Calculated properties

Within HLE16, Cd2 S1 Te3 Zn2 in P3m1 is found to have a directional harmonic mean hole mass ⟨1/m<sub>h</sub>*⟩⁻¹ of 0.438 m0.
N1 O1 P1 in P3<sub>2</sub> was studied in DFT-r2SCAN, where its min. optical phonon freq. at Γ (imag. as negative) equals 169.0 cm-1, its κ<sub>l</sub>,avg (300 K) equals 17.25 W/m·K, its lattice thermal conductivity κ<sub>⊥</sub> (normal to c) at room temperature equals 12.98 W/m·K, its lattice thermal conductivity κ<sub>L</sub> along c at room temperature equals 25.80 W/m·K and its lattice thermal conductivity (κ<sub>xx</sub> + κ<sub>yy</sub> + κ<sub>zz</sub>)/3 at room temperature with one isotope per element equals 17.27 W/m·K.
Within HLE16, AlSc3O6 in R3 is found to have an average high-frequency dielectric constant of 4.273, a static refractive index n(0) averaged over directions of 2.067 and a double refraction (n<sub>e</sub> − n<sub>o</sub>) of -0.079.
Al1 Cu1 Ir1 Ni1 in F-43m was studied in WC, where its heat of formation equals -0.37 eV/atom.
Within DFT-r2SCAN, Be3 S2 Se2 Zn1 in R3m is found to have an electron band mass of 0.38 m0.
Within DFT-r2SCAN, Ag1 Ga1 Te3 Zn1 in P1 is found to have an atomic volume of 30.0 Å³ per atom.
Within mBEEF, Cd1 Cs1 Na1 S2 in I-4m2 is found to have an electron band mass of 0.32 m0.
Nb2 Pd1 in I4/mcm (-2.4% isotropic strain within the (001) plane) was studied in DFT-PBEsol, where its min. optical phonon freq. at Γ (imag. as negative) equals 89.60 cm-1.
Within r²SCAN+D3(BJ), Al1 C1 Cl4 Cu1 O1 in P-1 (-0.5% uniaxial deformation along [100]) is found to have an elastic strain energy of 0.000 meV per atom and a uniaxial stress σ (positive in tension) of -0.088 GPa.
AuGeP in P3m1 was studied in DFT-HSE06, where its heat of formation equals 0.18 eV/atom.
Within DFT-r2SCAN, Ag2 Ba1 Mg2 in I4/mmm is found to have a density of 5.021 g/cc, a mean distance to the closest neighbouring atom of 2.997 Å, a lattice parameter along the a axis of 4.532 Å, a unit cell dimension c of 12.94 Å and an average Ag-site bond length (5 nearest neighbors) of 2.884 Å.
Within MACE-MPA-0 (machine-learned potential), Ba3 Fe1 Nb2 O9 in P-3m1 is found to have a G<sub>H</sub> of 21.02 GPa, a Young's modulus E in the Hill approximation of 59.50 GPa, a C11 of 185.3 GPa, a C12 of 90.68 GPa, a C13 of 72.15 GPa and a C33 of 214.6 GPa.
Within optB88-vdW, Co4 Ni1 Pd1 in P2/m is found to have a net magnetization of 1.26 μB/atom.
C2 P2 Ta3 Ti1 in P3m1 was studied in DFT-r2SCAN, where its ρ<sub>ph</sub>(300 K) in the ab plane equals 16.62 μΩ·cm, its e-ph resistivity at room temperature (I ∥ c) equals 15.47 μΩ·cm, its electron-phonon mass enhancement parameter λ equals 0.303 and its electron mean free path at room temperature equals 10.42 nm.
Ga1 In1 Li2 O4 in I-4 was studied in DFT-r2SCAN (remark: without LO-TO splitting), where its highest-frequency Γ mode without LO–TO splitting equals 662 cm-1.
Within optB86b-vdW, Ag2AlGaS2Te2 in P1 is found to have an electron band mass of 0.12 m0.
Within DFT-PBEsol, Ba2 O6 Pd1 Zr1 in Fm-3m is found to have a heat of formation of -2.52 eV/atom.
Within r²SCAN+rVV10, Ga2 S1 Te1 in R3m is found to have a directional harmonic mean hole mass ⟨1/m<sub>h</sub>*⟩⁻¹ of 0.417 m0.
Within DFT-HSE06, Ge3 S2 Se3 Te1 in P3m1 (same cell size and shape as Hf<sub>3</sub>S<sub>2</sub>Se<sub>3</sub>Te) is found to have a calculated band-gap energy of 0.00 eV.
Within DFT-HSE06, Mo1 Si8 Ti1 W2 in Pmmm is found to have a calculated band-gap energy of 0.00 eV.
Within DFT-r2SCAN, Cu1 Hf2 Ir1 in Fm-3m is found to have a density of 14.92 g/cc, a mean distance to the closest neighbouring atom of 2.808 Å, a lattice parameter along the a axis of 6.485 Å and an average Cu-site bond length (8 nearest neighbors) of 2.808 Å.
Hf1 In2 N3 in P-3m1 was studied in DFT-HSE06, where its heat of formation equals -0.25 eV/atom.
Ag3 Ba1 Ge1 in I4mm was studied in DFT-PBEsol, where its density equals 7.713 g/cc, its mean distance to the closest neighbouring atom equals 2.751 Å, its lattice parameter along the a axis equals 4.763 Å, its unit cell dimension c equals 10.13 Å and its average Ge-site bond length (5 nearest neighbors) equals 2.585 Å.
Al1 La1 Pd2 in Pmmn was studied in DFT (LDA) (remark: doubtful), where its density of states N(E) averaged over approximately E<sub>F</sub> ± 0.2 eV equals 0.528 states/eV per atom.